First-principles data

Compound	Space group	Functional	Remark	Highest-frequency Γ mode without LO–TO splitting [cm^-1]
trigonal In3Al3P2Sb4	P3m1	PBEsol	without LO-TO splitting	409